Computed values

| Formula | Space group | Case | Theory | Remark | Harmonic vibrational wavenumber [cm⁻¹] |
|---|---|---|---|---|---|
| wurtzite GaN | P63mc | P on N's site next to interstitial H, charge +1, Cs symmetry, local vibrational mode: the 2nd highest of 6 found about its light atoms, a bend or wag of H across its bond to N | RPBE at r2SCAN's lattice | the structure may be metastable in r2SCAN | 1152 |